First-principles data

A hafnium dopant on a titanium site in Al4WTi [I-4m2] (on 1 of 4 sublattice sites) was studied in LAK, where its DOS near EF (about ±0.4 eV) equals 0.518 states/eV per atom.